Computed values

We ran HSE12s on ordered Mg0.5Hg0.5Te0.25Se0.75 (Pm, #6) (remark: doubtful: it includes the strain energy of another functional's geometry) and found that its ΔE_mix vs. Pmn21 MgHgTe2 and Pmn21 MgHgSe2 is 29.13 meV per atom.